Relaxed structures from a DFT study of one Ar atom on free-standing monolayer h-BN with a triangular 16-atom hole (ten B and six N) whose 12 rim atoms are replaced by O; the relaxed defect's two sides differ

They can include metastable forms, forms that only their symmetry keeps from distorting, and reference structures, such as a clean host or a free molecule. Many lattices were held, and may come from another functional. Learned potentials proposed many of the starting structures, and made any amorphous part.

A sheet (54 B, 46 N and 12 O atoms), relaxed in r2SCAN+rVV10:
112
Lattice="19.9864 0 0 -9.9932 17.3087 0 0 0 14" pbc="T T F"
N -1.247 7.948 6.935
N 1.246 7.948 6.936
B -2.498 8.66 6.937
B 0 8.666 6.914
B 2.498 8.66 6.941
N -2.496 10.098 6.91
N 0 10.102 6.884
N 2.496 10.098 6.908
B -3.742 10.816 6.938
B -1.248 10.819 6.888
B 1.248 10.819 6.886
B 3.742 10.816 6.936
N -3.733 12.255 6.936
N -1.244 12.257 6.882
N 1.244 12.257 6.878
N 3.733 12.255 6.925
B -2.487 12.975 6.913
B 0 12.98 6.882
B 2.488 12.976 6.903
N -2.486 14.414 6.934
N 0 14.421 6.9
N 2.487 14.414 6.919
B -1.244 15.142 6.933
B 1.245 15.142 6.924
B 9.993 -0.001 6.993
N 9.993 1.442 7.045
N -2.479 5.79 7.019
N 0 5.79 7.002
N 2.479 5.79 7.026
B -3.736 6.497 7.018
B -1.242 6.514 6.982
B 1.241 6.513 6.985
B 3.736 6.497 7.029
N -3.745 7.937 6.977
N 3.745 7.937 6.989
N 13.741 7.934 7.046
B -4.996 8.655 6.999
B 4.996 8.655 7.009
N -4.992 10.097 6.979
N 4.992 10.097 6.984
B -6.234 10.825 7.023
B 6.235 10.825 7.019
N -6.218 12.267 7.025
N 6.218 12.267 7.011
B -4.973 12.977 6.987
B 4.973 12.977 6.969
N -4.979 14.414 7.009
N 4.979 14.414 6.982
B -3.731 15.127 6.987
B 3.732 15.127 6.963
B 6.228 15.135 7.046
N -3.739 16.56 7.027
N -1.247 16.584 6.975
N 1.247 16.584 6.965
N 3.739 16.561 6.999
B -2.498 17.296 7.022
B 2.499 17.296 7.003
O 5.027 1.325 7.122
O 14.96 1.325 7.086
N 7.477 1.429 7.068
N 12.51 1.429 7.05
B 6.186 2.094 7.103
B 13.8 2.094 7.08
B 8.731 2.156 7.072
B 11.255 2.156 7.064
N 6.16 3.556 7.113
N 8.722 3.599 7.101
N 11.264 3.599 7.095
N 13.827 3.556 7.096
O -1.224 3.689 7.1
O 1.224 3.689 7.103
O 3.661 3.69 7.115
O 16.325 3.69 7.106
B 0 4.347 7.069
B 4.907 4.31 7.103
B 7.443 4.297 7.107
B 9.993 4.321 7.102
B 12.543 4.297 7.096
B 15.079 4.311 7.09
B -2.45 4.35 7.076
B 2.449 4.35 7.082
N 4.975 5.761 7.074
N 7.478 5.754 7.103
N 9.993 5.77 7.109
N 12.508 5.754 7.096
N 15.011 5.761 7.06
B 6.233 6.484 7.079
B 8.738 6.494 7.105
B 11.248 6.494 7.101
B 13.753 6.484 7.068
N 6.245 7.933 7.056
N 8.749 7.955 7.099
N 11.237 7.955 7.097
B 7.495 8.669 7.074
B 9.993 8.714 7.101
B 12.492 8.669 7.07
N 7.492 10.12 7.065
N 12.494 10.12 7.065
N 9.993 10.196 7.103
B 8.714 10.904 7.089
B 11.273 10.904 7.096
O 8.628 12.293 7.093
O 11.358 12.293 7.115
B -7.451 13.012 7.084
B 7.451 13.013 7.062
O -7.41 14.404 7.109
O 7.411 14.405 7.079
B -6.228 15.135 7.077
O -6.186 16.524 7.111
O 6.187 16.525 7.075
B -5.001 17.255 7.088
B 5.001 17.255 7.054

A sheet (1 Ar, 54 B, 46 N and 12 O atoms), relaxed in r2SCAN+rVV10:
113
Lattice="19.9864 0 0 -9.9932 17.3087 0 0 0 14" pbc="T T F"
O 5.015 1.319 5.802
O 14.949 1.319 5.833
B 6.175 2.087 5.82
B 8.72 2.149 5.847
B 13.788 2.087 5.84
N 6.148 3.55 5.815
N 13.814 3.549 5.828
N 8.711 3.592 5.824
N 11.252 3.592 5.829
O -1.236 3.681 5.831
O 1.212 3.681 5.826
O 3.649 3.683 5.811
O 16.313 3.683 5.823
B 2.438 4.343 5.847
B 4.895 4.304 5.826
B 7.432 4.291 5.82
B 9.981 4.314 5.822
B 12.531 4.29 5.828
B 15.067 4.303 5.837
N 7.466 5.747 5.825
N 12.496 5.747 5.831
N 9.981 5.763 5.818
B 8.726 6.487 5.824
B 11.236 6.487 5.826
N 8.737 7.948 5.83
N 11.225 7.948 5.832
B 9.981 8.707 5.829
N 9.981 10.189 5.829
B 8.702 10.897 5.842
B 11.26 10.897 5.837
O 8.617 12.286 5.836
O 11.346 12.286 5.822
O -7.423 14.397 5.825
O 7.4 14.398 5.848
O -6.199 16.518 5.816
O 6.175 16.518 5.846
B -5.013 17.248 5.837
N 7.465 1.421 5.85
N 9.981 1.435 5.871
N 12.498 1.421 5.864
B 11.243 2.149 5.853
B -2.462 4.343 5.853
B -0.012 4.34 5.862
N -2.491 5.783 5.909
N -0.012 5.783 5.93
N 2.467 5.783 5.907
N 4.963 5.754 5.858
N 14.999 5.753 5.865
B -3.748 6.49 5.908
B -1.254 6.506 5.949
B 1.229 6.507 5.948
B 3.724 6.49 5.904
B 6.221 6.477 5.852
B 13.741 6.476 5.858
N -3.757 7.93 5.948
N 3.733 7.93 5.945
N 6.233 7.926 5.875
N 13.729 7.926 5.879
B 4.984 8.648 5.923
B 14.978 8.648 5.926
B 7.483 8.662 5.857
B 12.479 8.662 5.858
N -5.004 10.09 5.948
N 4.98 10.09 5.947
N 7.48 10.113 5.867
N 12.482 10.112 5.864
B -6.247 10.818 5.907
B 6.223 10.818 5.911
N -6.23 12.26 5.906
N 6.207 12.26 5.916
B -7.463 13.005 5.85
B -4.985 12.97 5.944
B 7.439 13.006 5.866
N -4.991 14.407 5.923
N 4.967 14.407 5.935
B -6.241 15.128 5.854
B -3.744 15.12 5.94
B 6.217 15.128 5.875
N -3.751 16.553 5.897
N -1.259 16.576 5.938
N 1.235 16.576 5.943
N 3.727 16.554 5.912
B 4.99 17.249 5.863
B -2.511 17.289 5.895
B -0.012 17.301 5.918
B 2.487 17.289 5.907
N -1.259 7.941 5.997
N 1.234 7.941 5.997
B -2.51 8.653 5.992
B -0.012 8.66 6.019
B 2.486 8.653 5.99
N -2.508 10.091 6.02
N -0.012 10.095 6.047
N 2.484 10.091 6.018
B -3.755 10.809 5.991
B -1.26 10.812 6.043
B 1.236 10.812 6.042
B 3.73 10.809 5.99
N -3.745 12.248 5.995
N 3.721 12.248 5.997
N -1.257 12.25 6.046
N 1.232 12.251 6.045
B -2.5 12.968 6.015
B -0.012 12.973 6.04
B 2.476 12.968 6.016
B 4.961 12.97 5.952
N -2.499 14.407 5.991
N -0.012 14.414 6.016
N 2.475 14.407 5.995
B -1.257 15.135 5.985
B 1.233 15.135 5.987
B 3.72 15.12 5.95
Ar 2.583 1.479 8.198

A sheet (1 Ar, 54 B, 46 N and 12 O atoms), relaxed in r2SCAN+rVV10:
113
Lattice="19.9864 0 0 -9.9932 17.3087 0 0 0 14" pbc="T T F"
O 5.026 1.326 6.845
O 11.357 12.293 6.846
O -7.412 14.405 6.849
O -6.188 16.526 6.849
B 9.993 -0.001 6.93
O 14.961 1.326 6.86
N 7.476 1.429 6.877
N 9.993 1.442 6.894
N 12.51 1.429 6.887
B 6.186 2.095 6.856
B 13.8 2.095 6.867
B 8.731 2.156 6.875
B 11.255 2.156 6.88
N 6.16 3.557 6.851
N 8.723 3.599 6.858
N 11.264 3.599 6.86
N 13.826 3.557 6.857
O -1.224 3.687 6.858
O 1.224 3.687 6.857
O 3.662 3.689 6.85
O 16.325 3.689 6.853
B -2.45 4.349 6.873
B 0 4.346 6.881
B 2.45 4.349 6.873
B 4.907 4.31 6.859
B 7.444 4.298 6.855
B 9.993 4.321 6.856
B 12.543 4.298 6.858
B 15.079 4.31 6.861
N -2.479 5.79 6.912
N 0 5.789 6.929
N 2.479 5.79 6.915
N 4.976 5.761 6.882
N 7.479 5.755 6.859
N 9.993 5.77 6.853
N 12.508 5.755 6.859
N 15.011 5.761 6.879
B -3.736 6.497 6.911
B -1.241 6.513 6.942
B 1.241 6.513 6.945
B 3.736 6.497 6.916
B 6.233 6.484 6.878
B 8.739 6.494 6.856
B 11.248 6.494 6.856
B 13.754 6.484 6.875
N -3.745 7.937 6.94
N 6.245 7.933 6.897
N 13.741 7.933 6.889
N 8.749 7.955 6.86
N 11.238 7.955 6.857
B -4.995 8.655 6.923
B 4.996 8.655 6.935
B 7.495 8.669 6.881
B 9.993 8.714 6.856
B 12.492 8.669 6.873
N -4.992 10.097 6.937
N 7.492 10.12 6.887
N 12.494 10.12 6.876
N 9.993 10.196 6.854
B -6.234 10.825 6.906
B 6.235 10.825 6.924
B 8.714 10.904 6.864
B 11.272 10.904 6.857
N -6.218 12.267 6.905
N 6.219 12.267 6.927
O 8.629 12.293 6.857
B -7.452 13.013 6.866
B -4.973 12.977 6.936
B 7.452 13.013 6.883
N -4.98 14.414 6.922
N 4.98 14.414 6.945
O 7.413 14.405 6.868
B -6.23 15.136 6.872
B -3.732 15.127 6.939
B 6.23 15.136 6.894
O 6.188 16.526 6.869
N -3.74 16.561 6.909
N -1.247 16.584 6.944
N 3.74 16.561 6.927
B -5.002 17.256 6.866
B -2.499 17.296 6.91
B 2.499 17.296 6.922
B 5.002 17.256 6.884
N -1.246 7.948 6.98
N 1.246 7.948 6.985
N 3.745 7.937 6.95
B -2.497 8.66 6.974
B 0 8.667 7
B 2.498 8.66 6.984
N -2.495 10.099 6.996
N 0 10.103 7.026
N 2.496 10.099 7.011
N 4.992 10.097 6.956
B -3.742 10.816 6.972
B -1.248 10.819 7.019
B 1.248 10.819 7.028
B 3.742 10.816 6.991
N -3.733 12.256 6.975
N -1.244 12.258 7.024
N 1.244 12.258 7.033
N 3.733 12.256 6.997
B -2.488 12.975 6.996
B 0 12.98 7.026
B 2.488 12.976 7.013
B 4.973 12.977 6.959
N -2.487 14.414 6.979
N 0 14.421 7.006
N 2.487 14.414 6.995
B -1.245 15.142 6.979
B 1.245 15.142 6.987
B 3.732 15.127 6.958
N 1.247 16.584 6.95
Ar 9.965 17.278 7.155
